Calculations on Ru2Cu3 in Immm with r2SCAN meta-GGA yield a density of 10.33 g/cm^3, a decomposition energy (negative if stable) of 316 meV per atom, an E_coh per atom of 4.54 eV per atom and a N(E_F) of 0.77 per eV per atom.

With r²SCAN+rVV10, we obtain for YNi4PSe4 in R3 a formation energy per atom of -0.8 eV per atom.

With r²SCAN+rVV10, we obtain for SrSn6 in R-3m a shear modulus G of 26 GPa and a Young's modulus of 65 GPa.

With r2SCAN meta-GGA, we obtain for intermetallic Ti7Mn4Co4Ga in P-43m, No. 215 a net magnetization of 0.0 Bohr magnetons per atom.

Calculations on calcium arsenide in R-3c, No. 167 with r2SCAN meta-GGA yield a formation energy per atom of -1.3 eV per atom.

With r2SCAN meta-GGA, we obtain for intermetallic Y2Cr3Sn5 in Amm2, No. 38 a volume of 23 A^3/atom.

With r2SCAN meta-GGA, we obtain for Zr6Ta2WTc7C8 in Pmm2 a density of 9.79 g/cm^3, a decomposition energy (negative if stable) of 41 meV per atom, an E_coh per atom of 7.38 eV per atom and a N(E_F) of 0.26 per eV per atom.

With r2SCAN meta-GGA, we obtain for SnGe5Si in P2221, No. 17 a calculated minimum vertical gap between the valence and conduction bands of 0.52 eV.